Crystal, Space group, System, Theory, Remark, Result
Sn3Si2C3, P3m1, -, LDA, -, DOS within ~0.2 eV of EF 0.188 states/eV per atom
Al2WTi, Pmmm, [001]–[010] shear strain: +6.75%, GGA-PBEsol, -, DOS within ~0.2 eV of EF 0.526 states/eV per atom; average Fermi velocity 4.128 10⁵ m/s; strain energy per atom 25.85 meV/atom; shear stress σs 7.989 GPa
VW2Ge2Si4, C2/m, -, LDA, -, DOS within ~0.2 eV of EF 0.323 states/eV per atom
Mn2HgPb, P4/mmm, -, r²SCAN, not the ground state, DOS within ~0.2 eV of EF 0.542 states/eV per atom; average Fermi velocity 6.044 10⁵ m/s; spin polarization P close to the Fermi level -44.53 %; max. atomic spin moment ms 4.172 Bohr magnetons
B2 ruthenium monoaluminide, -, under uniaxial strain of +2.4% in the [001] direction, r²SCAN, -, DOS within ~0.2 eV of EF 0.775 states/eV per atom; average Fermi velocity 5.634 10⁵ m/s
PbSi2C2Sn, Imm2, pressurized to 3 GPa, r²SCAN, -, DOS within ~0.2 eV of EF 0.153 states/eV per atom
Fe2Ni, P-3m1, -2.4% biaxial strain in the (0001) plane, GGA-PBE, -, DOS within ~0.2 eV of EF 1.219 states/eV per atom; average Fermi velocity 2.716 10⁵ m/s; spin polarization P close to the Fermi level -59.35 %; max. atomic spin moment ms 2.480 Bohr magnetons; half-trace of the in-plane stress tensor (compression negative) -10.94 GPa
ReMoSe4, P-6m2, -, rev-vdW-DF2, -, DOS within ~0.2 eV of EF 0.595 states/eV per atom; spin polarization P close to the Fermi level 9.29 %
TaNb2TiC4, P2/m, -, LDA (VWN), -, DOS within ~0.2 eV of EF 0.349 states/eV per atom
Cu2MoTi, P4mm, -, rSCAN, -, DOS within ~0.2 eV of EF 1.032 states/eV per atom; average Fermi velocity 2.114 10⁵ m/s
TaScP2Cl2, P2/m, pressurized to 4 GPa, LDA, -, DOS within ~0.2 eV of EF 0.399 states/eV per atom
HfWN2, P-6m2, -, r2SCAN+rVV10, -, DOS within ~0.2 eV of EF 0.279 states/eV per atom; average Fermi velocity 2.828 10⁵ m/s
ReMo2WS8, -, "atomically thin sheet, under an in-plane biaxial strain of -2.4%", GGA-PBE, -, DOS within ~0.2 eV of EF 0.450 states/eV per atom; strain energy per atom 13.66 meV/atom; average in-plane stress (tensile positive) -3.029 N/m
K5NI2, P4/mmm, -, GGA-PBEsol, doubtful, DOS within ~0.2 eV of EF 0.144 states/eV per atom
Li2AuGe, F-43m, at 4.5 GPa, r²SCAN, -, DOS within ~0.2 eV of EF 0.236 states/eV per atom; average Fermi velocity 10.39 10⁵ m/s
ZrCuSi2, P4/nmm, "-3% biaxial strain in the (001) plane, other dimensions held", GGA-PBE, -, DOS within ~0.2 eV of EF 0.394 states/eV per atom; strain energy per atom 30.54 meV/atom; half-trace of the in-plane stress tensor (compression negative) -11.22 GPa
KNi2PBr, I4mm, at 3 GPa, GGA-PBE, -, DOS within ~0.2 eV of EF 0.685 states/eV per atom
trizinc diantimonide, Pn-3m, pressurized to 4 GPa, PW91, -, DOS within ~0.2 eV of EF 0.192 states/eV per atom
Al2In2N3P, Pmm2, under uniaxial strain of +3% in the [100] direction, PBE+D4, -, DOS within ~0.2 eV of EF 0.058 states/eV per atom
Ni6Si2Ge, P-6, pressurized to 10 GPa, GGA-PBEsol, -, DOS within ~0.2 eV of EF 0.381 states/eV per atom
Sn2TaSe6, P-3m1, -, PBE+D3(BJ), -, DOS within ~0.2 eV of EF 0.264 states/eV per atom
ZrHfN2, P-6m2, +1.6% biaxial strain parallel to (0001), LDA, -, DOS within ~0.2 eV of EF 0.242 states/eV per atom; strain energy per atom 11.01 meV/atom; half-trace of the in-plane stress tensor (compression negative) 9.970 GPa
rutile-type tungsten(IV) oxide, -, -, r²SCAN, -, DOS within ~0.2 eV of EF 0.296 states/eV per atom
MoZrN2, R-3m, pressurized to 5 GPa, GGA-PBE, -, DOS within ~0.2 eV of EF 0.510 states/eV per atom; average Fermi velocity 4.989 10⁵ m/s
Ni3CoGe2Si2, Pm, "+4.5% (001) biaxial strain, out-of-plane dimension fixed", GGA-PBE, -, DOS within ~0.2 eV of EF 0.337 states/eV per atom
NiCoLa2, R3m, -, GGA-PBEsol, -, DOS within ~0.2 eV of EF 1.225 states/eV per atom
iron monosulfide, Pnma, -, LDA (VWN), -, DOS within ~0.2 eV of EF 0.728 states/eV per atom
MoWN, Imma, [100]–[001] shear strain: +1.5%, GGA-PBEsol, -, DOS within ~0.2 eV of EF 0.499 states/eV per atom; strain energy per atom 1.147 meV/atom; shear stress σs 2.040 GPa
Ru2CaBaO6, Imm2, in the BaSrRu2O6 lattice, GGA-PBE, -, DOS within ~0.2 eV of EF 0.392 states/eV per atom; spin polarization P close to the Fermi level -62.85 %; max. atomic spin moment ms 1.076 Bohr magnetons
PbInLi2, Fm-3m, -, r²SCAN, -, DOS within ~0.2 eV of EF 0.295 states/eV per atom
As2S2Te, I4_1md, in the Ga2S2Te lattice, GGA-PBEsol, -, DOS within ~0.2 eV of EF 0.425 states/eV per atom
ZrPtNi2Si4, Pm, +1.5% shear strain between [010] and [001], r²SCAN, -, DOS within ~0.2 eV of EF 0.371 states/eV per atom; strain energy per atom 0.654 meV/atom; shear stress σs 0.948 GPa